DFT results

1. rhombohedral InScN<sub>2</sub> (space group R3m), at the lattice parameters of InAlN<sub>2</sub>: DFT-PBEsol lowest zone-center optical phonon frequency (negative if imaginary) 65.58 cm⁻¹, direction-averaged optical dielectric constant 6.726, directionally averaged long-wavelength refractive index 2.593
2. Ge<sub>2</sub>CO<sub>2</sub>, 2D sheet, biaxial in-plane strain ε = +1.5%: DFT-PBEsol (remark: without LO-TO splitting) highest-frequency Γ mode without LO–TO splitting 799 cm⁻¹
3. Zr2AlN (space group P63/mmc): DFT-PBEsol mean atomic volume 16.1 Å^3/atom
4. KAlF4 (space group I-4m2): revPBE ΔE<sub>f</sub> -3.15 eV atom⁻¹